First-principles data

Hf4RuRh3 (Amm2) / DFT-r2SCAN / density of states within about 0.4 eV of the Fermi level: 0.406 states/eV per atom
MgIrRuCoC (Pmm2), 4 + 4 superlattice / DFT-r2SCAN / density of states within about 0.4 eV of the Fermi level: 0.679 states/eV per atom